At the HSE06 hybrid DFT level, interstitial F in PtF4 [Fdd2] shows a charge-state transition level (0/−) referenced to the VBM of 1.64 eV and a charge-state transition level (0/−) under the CBM of 1.79 eV.